{"compound": "CuCdCa2S4", "space_group": "P4/mmm", "method": "PBE", "mean atomic volume [A^3/atom]": 21}
{"compound": "Pb2SSe", "space_group": "Pmmn", "system": "at 1.5 GPa", "method": "r²SCAN+rVV10+SOC", "mean atomic volume [A^3/atom]": 27}
{"compound": "beta-AlCo", "system": "at 6 GPa", "method": "PET-OMAD-S (machine-learned potential)", "mean atomic volume [A^3/atom]": 11}
{"compound": "WVO5", "space_group": "I4mm", "system": "at 1.5 GPa", "method": "PBEsol", "mean atomic volume [A^3/atom]": 16}